crystal	case	theory	remark	result
solid Tl(C12H28NP2S2) (C12H28NP2S2 has SMILES CC(C)P(=S)(N=P([S-])(C(C)C)C(C)C)C(C)C)	molecular solid crystallizing in P-1, primitive cell containing 2 formula units	r²SCAN-D4//rev-vdW-DF2	the same calculation in rev-vdW-DF2 missed its lab check on differences between like compounds; melting and decomposition are ignored; this method overstates metal-organics' vapor pressures, on average over tenfold; the crystal's vibrations may need more k-points	common logarithm of the equilibrium vapor pressure in Pa at 25 °C -5.8; common logarithm of the equilibrium vapor pressure in Pa at 150 °C 1.2; common logarithm of the equilibrium vapor pressure in Pa at 200 °C 2.9; common logarithm of the equilibrium vapor pressure in Pa at 250 °C 4.3; temperature giving 1 Torr saturation vapor pressure over the solid 448 K
solid Li2(hmds)2(C4H10O)2 (C4H10O has SMILES CCOCC)	molecular solid crystallizing in P-4n2, primitive cell containing 2 formula units	r²SCAN+rVV10//rev-vdW-DF2	the same calculation in rev-vdW-DF2 missed its lab check on differences between like compounds; melting and decomposition are ignored; a very soft mode may overstate the entropy and pressure	common logarithm of the equilibrium vapor pressure in Pa at 25 °C -7.5; common logarithm of the equilibrium vapor pressure in Pa at 125 °C -0.8; common logarithm of the equilibrium vapor pressure in Pa at 175 °C 1.4; common logarithm of the equilibrium vapor pressure in Pa at 225 °C 3.2; temperature giving 1 Torr saturation vapor pressure over the solid 467 K
solid Cu(C10H12NO)2 (C10H12NO has SMILES CC(C)N=c1cccccc1[O-])	crystal of discrete molecules, P41212, 4 f.u. per primitive cell	r²SCAN+rVV10//rev-vdW-DF2	the same calculation in rev-vdW-DF2 missed its lab check on differences between like compounds; melting and decomposition are ignored	common logarithm of the equilibrium vapor pressure in Pa at 25 °C -9.3; common logarithm of the equilibrium vapor pressure in Pa at 150 °C -1.2; common logarithm of the equilibrium vapor pressure in Pa at 200 °C 0.8; common logarithm of the equilibrium vapor pressure in Pa at 250 °C 2.4; temperature giving 1 Torr saturation vapor pressure over the solid 513 K
solid Ti(C4H12AsClN2)(NMe2)Cl3 (C4H12AsClN2 has SMILES CN(C)[As](Cl)N(C)C)	molecular solid crystallizing in P21/c, primitive cell containing 4 formula units	rev-vdW-DF2	this method missed its lab check on differences between like compounds; melting and decomposition are ignored; this method overstates metal-organics' vapor pressures, on average over tenfold; this functional's sublimation energies depend on the pseudopotentials	common logarithm of the equilibrium vapor pressure in Pa at 25 °C -5.5; common logarithm of the equilibrium vapor pressure in Pa at 125 °C 0.1; common logarithm of the equilibrium vapor pressure in Pa at 175 °C 1.9; common logarithm of the equilibrium vapor pressure in Pa at 225 °C 3.3; temperature giving 1 Torr saturation vapor pressure over the solid 456 K
solid Pd(C8H11O2)2 (C8H11O2 has SMILES CC(=O)C1=C([O-])CCCC1)	molecular crystal, space group Pbca, 4 formula units per primitive cell	PBE0-D4//rev-vdW-DF2	the same calculation in rev-vdW-DF2 missed its lab check on differences between like compounds; melting and decomposition are ignored; this method overstates metal-organics' vapor pressures, on average over tenfold	common logarithm of the equilibrium vapor pressure in Pa at 25 °C -7.8; common logarithm of the equilibrium vapor pressure in Pa at 225 °C 2.4; common logarithm of the equilibrium vapor pressure in Pa at 275 °C 3.8; common logarithm of the equilibrium vapor pressure in Pa at 325 °C 4.9; temperature giving 1 Torr saturation vapor pressure over the solid 489 K
solid CB4F6O (SMILES [O+]#C[B-](B(F)F)(B(F)F)B(F)F)	molecular solid crystallizing in P21/c, primitive cell containing 8 formula units	r²SCAN+rVV10//rev-vdW-DF2	the same calculation in rev-vdW-DF2 missed its lab check on differences between like compounds; melting and decomposition are ignored	common logarithm of the equilibrium vapor pressure in Pa at -75 °C -6.1; common logarithm of the equilibrium vapor pressure in Pa at -25 °C -1.6; common logarithm of the equilibrium vapor pressure in Pa at 25 °C 1.4; temperature giving 1 Torr saturation vapor pressure over the solid 315 K
solid aluminum hexafluoroacetylacetonate, Al(hfac)3	P21/c molecular solid, 4 f.u. in each primitive cell, hypothetical packing borrowed from the analogous chromium compound	r²SCAN+rVV10//rev-vdW-DF2	the same calculation in rev-vdW-DF2 missed its lab check on differences between like compounds; melting and decomposition are ignored; a very soft mode may overstate the entropy and pressure	common logarithm of the equilibrium vapor pressure in Pa at 75 °C -0.1
solid Sn(C6H11S)4 (C6H11S has SMILES [S-]C1CCCCC1)	molecular solid crystallizing in P42/n, primitive cell containing 2 formula units	r²SCAN-D4//rev-vdW-DF2	the same calculation in rev-vdW-DF2 missed its lab check on differences between like compounds; melting and decomposition are ignored; this method overstates metal-organics' vapor pressures, on average over tenfold; a very soft mode may overstate the entropy and pressure	common logarithm of the equilibrium vapor pressure in Pa at 175 °C 3.2
solid Cu(C4H2Cl6N3)2 (C4H2Cl6N3 has SMILES N=C(N=C([NH-])C(Cl)(Cl)Cl)C(Cl)(Cl)Cl)	crystalline molecular solid, P-1 symmetry, primitive-cell Z = 1	rev-vdW-DF2	this method missed its lab check on differences between like compounds; melting and decomposition are ignored; this method overstates metal-organics' vapor pressures, on average over tenfold; a very soft mode may overstate the entropy and pressure; this functional's sublimation energies depend on the pseudopotentials	common logarithm of the equilibrium vapor pressure in Pa at 200 °C 0.2
solid Os(C7H10)(C6H6) (C7H10 has SMILES CC1=CCCC=C1)	molecular crystal (space group P212121, 4 formula units/primitive cell), hypothetical packing transplanted from the Ru analogue	r²SCAN+rVV10//rev-vdW-DF2	the same calculation in rev-vdW-DF2 missed its lab check on differences between like compounds; melting and decomposition are ignored	common logarithm of the equilibrium vapor pressure in Pa at 25 °C -1.9; common logarithm of the equilibrium vapor pressure in Pa at 50 °C -0.6; common logarithm of the equilibrium vapor pressure in Pa at 100 °C 1.6; common logarithm of the equilibrium vapor pressure in Pa at 150 °C 3.3; temperature giving 1 Torr saturation vapor pressure over the solid 386 K
solid Ti2(dmae)4(C2H4O2)2 (C2H4O2 has SMILES [O-]CC[O-])	crystalline molecular solid, P-1 symmetry, primitive-cell Z = 1	r²SCAN+rVV10//rev-vdW-DF2	the same calculation in rev-vdW-DF2 missed its lab check on differences between like compounds; melting and decomposition are ignored	common logarithm of the equilibrium vapor pressure in Pa at 25 °C -8.9; common logarithm of the equilibrium vapor pressure in Pa at 175 °C -0.5; common logarithm of the equilibrium vapor pressure in Pa at 225 °C 1.1; common logarithm of the equilibrium vapor pressure in Pa at 275 °C 2.5; temperature giving 1 Torr saturation vapor pressure over the solid 535 K
solid Cr(C11H10)(CO)3 (C11H10 has SMILES C1=CC2CC1c1ccccc12)	molecular crystal, space group No. 33, 4 formula units per primitive cell	r²SCAN-D4//rev-vdW-DF2	the same calculation in rev-vdW-DF2 missed its lab check on differences between like compounds; melting and decomposition are ignored; this method overstates metal-organics' vapor pressures, on average over tenfold	common logarithm of the equilibrium vapor pressure in Pa at 25 °C -2.1; common logarithm of the equilibrium vapor pressure in Pa at 75 °C 0.5; common logarithm of the equilibrium vapor pressure in Pa at 125 °C 2.5; common logarithm of the equilibrium vapor pressure in Pa at 175 °C 4.0; temperature giving 1 Torr saturation vapor pressure over the solid 388 K
Fe(C₇H₄F₆P)₂ crystal	molecular solid crystallizing in C2/c, primitive cell containing 2 formula units	rev-vdW-DF2	this method missed its lab check on differences between like compounds; melting and decomposition are ignored; this method overstates metal-organics' vapor pressures, on average over tenfold; this functional's sublimation energies depend on the pseudopotentials	common logarithm of the equilibrium vapor pressure in Pa at 25 °C -2.0; common logarithm of the equilibrium vapor pressure in Pa at 50 °C -0.5; common logarithm of the equilibrium vapor pressure in Pa at 100 °C 1.9; common logarithm of the equilibrium vapor pressure in Pa at 150 °C 3.7; temperature giving 1 Torr saturation vapor pressure over the solid 378 K
solid Ru(C5Me5)(C5H7N2) (C5H7N2 has SMILES Cc1cc(C)[n-]n1)	crystal of discrete molecules, P212121, 4 f.u. per primitive cell	PBE0-D4//rev-vdW-DF2	the same calculation in rev-vdW-DF2 missed its lab check on differences between like compounds; melting and decomposition are ignored; this method overstates metal-organics' vapor pressures, on average over tenfold	common logarithm of the equilibrium vapor pressure in Pa at 25 °C -0.4
solid In(C8H18PS2)3 (C8H18PS2 has SMILES CC(C)CP(=S)([S-])CC(C)C)	molecular solid crystallizing in R-3, primitive cell containing 2 formula units	r²SCAN-D4//rev-vdW-DF2	the same calculation in rev-vdW-DF2 missed its lab check on differences between like compounds; melting and decomposition are ignored; this method overstates metal-organics' vapor pressures, on average over tenfold	common logarithm of the equilibrium vapor pressure in Pa at 25 °C -10.9; common logarithm of the equilibrium vapor pressure in Pa at 275 °C 3.1; common logarithm of the equilibrium vapor pressure in Pa at 325 °C 4.4; common logarithm of the equilibrium vapor pressure in Pa at 375 °C 5.6; temperature giving 1 Torr saturation vapor pressure over the solid 519 K
solid Mg2(dmamp)2(acac)2	crystalline molecular solid, P-1 symmetry, primitive-cell Z = 1	r²SCAN+rVV10//rev-vdW-DF2	the same calculation in rev-vdW-DF2 missed its lab check on differences between like compounds; melting and decomposition are ignored	common logarithm of the equilibrium vapor pressure in Pa at 100 °C -1.3